| Crystal | System | Theory | Remark | Result |
|---|---|---|---|---|
| Si0.5Ge0.5(100)-(2×1), with one F on each dimer atom | etch step (*Ge)(*GeF)(*Si)SiF → the surface without it + SiF2(g) (SiF2 leaving, with its neighbour's F), at a site where one Si atom starts bonded to F at 1.59, Si at 2.36, Ge at 2.39, Ge at 2.47 Å, 1.22 nm² cell | RPBE//r2SCAN+rVV10 | r2SCAN+rVV10 missed its lab check on barriers; for the first to leave a perfect terrace; one random arrangement of the alloy; the products lie above the transition state; the saddle covers only part of the step; the saddle may be that of another motion | activation barrier (from an intermediate) 2.36 eV |
| SiO2(101) surface in the α-cristobalite phase with a silanol number of 4.9 OH/nm² (single silanols) | etch step (*O)2HfF2 + HF(g) + H2O(g) → (*O)HfF3 + *OH + H2O(g) (HF breaking the Hf-O back bond, with H2O as the proton's relay; once the site has reacted with 1 HF; Hf in place of the reacting Si atom; the site also has a dative bond to *OH), 1.63 nm² cell | RPBE//r2SCAN+rVV10 | r2SCAN+rVV10 missed its lab check on barriers; a lower path may exist; the saddle may be that of another motion | activation barrier (from an intermediate) 0.50 eV; transition-state energy (relative to the separated reactants) -0.34 eV; reverse barrier (from an intermediate) 0.32 eV; overall barrier (largest rise from any state to a later one, desorption included) 0.70 eV |
| dimerized Si(100)-(2×1) with one terminal Si-F bond per dimer atom | etch step (*Si)2(*SiF)Si• + Br2(g) → (*Si)2(*SiF)SiBr + Br(g) (the dangling bond taking Br from Br2), 1.18 nm² cell | r2SCAN+rVV10 | this method missed its lab check on barriers; no saddle was found; semilocal DFT tends to lower or remove radicals' barriers | activation barrier (from the start of the path) 0.00 eV |